Calculated properties

Within HSE06 hybrid DFT, AuAgIn (I4mm) is found to have a density of states N(E) averaged over approximately E_F ± 0.4 eV of 0.285 states/eV per atom.

Within HSE06 hybrid DFT, Sc substituting for Pt in Pt2Sn3 (P63/mmc) (25% Sc) is found to have a density of states N(E) averaged over approximately E_F ± 0.4 eV of 0.297 states/eV per atom.

A zirconium-for-titanium substitution (next to 8 Ti, 2 W and 4 Zn) in Ti5WZn2 (No. 139) (1-in-20 replacement) was studied in r2SCAN+SOC, where its density of states N(E) averaged over approximately E_F ± 0.4 eV equals 1.199 states/eV per atom.

Rh2Pt4In5Sn3 (No. 6) was studied in DFT (PBEsol), where its formation enthalpy equals -0.39 eV per atom.

Within HSE06 hybrid DFT, a cobalt-for-nickel substitution (12-fold site) in CeNi9Si2 (No. 141) (1-in-18 replacement) is found to have a density of states N(E) averaged over approximately E_F ± 0.4 eV of 0.443 states/eV per atom.

Mn5Fe7Co2Ge2 (No. 6) was studied in MACE-MPA-0 (machine-learned potential), where its polycrystalline shear modulus in the Voigt-Reuss-Hill approximation equals 59.47 GPa, its Young's modulus (Voigt–Reuss–Hill average) equals 156.7 GPa, its highest Γ-point phonon frequency of the simulation cell equals 266.4 cm-1, its formation energy referenced to the R-3m phases of Fe6CoGe and Mn6CoGe equals 31.68 meV atom⁻¹, its Poisson's ratio (Hill) equals 0.318 and its longitudinal sound speed in the polycrystalline material equals 5.229 km/s.

Ba2Ir2SO3 (No. 6) was studied in r2SCAN meta-GGA, where its density of states N(E) averaged over approximately E_F ± 0.4 eV equals 0.345 states/eV per atom.

Within HSE06 hybrid DFT, a silver-for-iridium substitution in TiIrAl5 (No. 123) (1-in-4 replacement) (remark: doubtful) is found to have a substitution energy E_sub of 3.62 eV.

A hafnium-for-zirconium substitution in ZrTa2SiC4 (No. 156) (1-in-4 replacement) was studied in MACE-MPA-0 (machine-learned potential), where its substitution energy E_sub equals -0.01 eV.

Within HSE06 hybrid DFT, an antimony-for-selenium substitution in MgCd2S2Se (No. 44) (1-in-5 replacement) is found to have an a-axis lattice constant of 4.118 angstrom, a unit-cell parameter b of 4.228 angstrom, a lattice parameter c of 17.98 angstrom, an avg. dopant–NN distance (4 neighbors) of 2.771 angstrom and a relative change in mean atomic volume of 1.556 %.

Ti3Te (No. 223) was studied in LDA+SOC (remark: doubtful: it includes the strain energy of another functional's geometry), where its formation enthalpy equals -0.41 eV per atom.

A neutral indium-site vacancy in IrIn2O6 (No. 58) (36-atom supercell, elemental reference states) was studied in HSE06 hybrid DFT (remark: doubtful: it includes the strain energy of another functional's geometry), where its formation energy equals 6.47 eV.

Within r2SCAN meta-GGA, a neutral Pb-on-Te antisite (site 1 of 2) in Pb3CdSeTe3 (Pmmm) (32-atom cell) (remark: doubtful: the moment doesn't fit the electron count, so bands are partly filled on this k-mesh) is found to have a total magnetic moment per cell of 0.999 Bohr magnetons and a maximum local spin moment of 0.202 Bohr magnetons.

Mo2Ir3Rh3 (No. 187) was studied in rev-vdW-DF2, where its density of states N(E) averaged over approximately E_F ± 0.4 eV equals 0.722 states/eV per atom.

Within DFT (PBEsol), aluminum at a substitutional site in hcp silver (No. 194) (1-in-36 replacement) (remark: doubtful) is found to have a substitution energy E_sub of -0.70 eV.

a (11-20)-oriented Mg2Ag3In surface (No. 164) (t_film = 7.0 Å) was studied in DFT (PBEsol), where its work function φ equals 4.22 eV.